DFT results

| Formula | Space group | Case | Method | Remark | Computed smallest direct gap [eV] |
|---|---|---|---|---|---|
| BaFCl | P4/nmm | on the lattice of SrFCl | r²SCAN | - | 5.567 |
| ordered Cd₀.₅Hg₀.₅Te | P4̄m2 | biaxially strained by +1% in the (100) plane | RPBE | doubtful: the gap is so narrow that the bands may be crossed or inverted | 0.075 |
| LaYAl2O6 | P4/mmm | - | HSE06 | - | 5.077 |
| ordered W₀.₅Mo₀.₅S₀.₅Te₁.₅ | P3m1 | - | LDA | doubtful: the gap is so narrow that the bands may be crossed or inverted | 0.315 |
| ordered Mg₂Ge₀.₅Si₀.₅O₄ | F4̄3m | constrained to the Mg₄SnSiO₈ lattice | PBE | - | 3.463 |
| O₄SnZr | P3̄m1 | - | LDA | - | 2.096 |
| Ga3PAs2 | Imm2 | - | PBE+D3 | - | 0.691 |
| TiGeO4 | Cmmm | - | HSE06 | - | 2.591 |